{"formula": "monoclinic K2YBiTe4", "sg": "No. 10", "xc": "HSE06", "calculated E_g^dir [eV]": 2.26, "calculated energy gap including spin-orbit interaction [eV]": 1.51, "calculated direct band gap with SOC [eV]": 1.51}
{"formula": "triclinic WTeCl9", "sg": "No. 2", "xc": "r2SCAN+U+rVV10", "C24 [GPa]": 0.1, "C25 [GPa]": -0.3, "C26 [GPa]": 0.4, "C34 [GPa]": -0.1, "C35 [GPa]": -2.6, "C36 [GPa]": -0.2}